formula, symmetry, method, remark, ΔE relative to the Pna21 configuration [meV/atom]
Al1 Cs1 O4 Si1, #1, DFT-PBEsol, -, 54.48
zinc tin nitride, #29, rev-vdW-DF2, doubtful: it includes the strain energy of another functional's geometry, 71.03
zinc germanium dinitride, #156, DFT-PBEsol, -, 193.8